First-principles data

Formula; Space group; Theory; Remark; Calculated band gap [eV]
ZnSn3; I4/mmm; HSE06 hybrid DFT; doubtful: it relaxed to a cell whose proportions differ from the given one's by over 8%; 0.00